Calculated properties

| formula | space group | system | theory | remark | result |
|---|---|---|---|---|---|
| Ga₅PAs₄ | R3m | - | PBEsol | - | lowest Γ-point phonon frequency excluding acoustic modes (imaginary reported as negative) 44.05 1/cm |
| (100)-oriented TaW surface | Cmmm | 9.6 Å film | r²SCAN | - | workfunction 3.96 eV |
| Zn₅SSe₂Te₂ | Cm | - | PET-OMat-S (machine-learned potential) | - | cell volume per atom 25.1 Å3/atom |
| (11-20)-oriented ScInAlN₃ surface | P3m1 | 9.4 Å film | PW91 | doubtful: it includes the strain energy of another functional's geometry | surface energy per unit area 2.03 J/m² |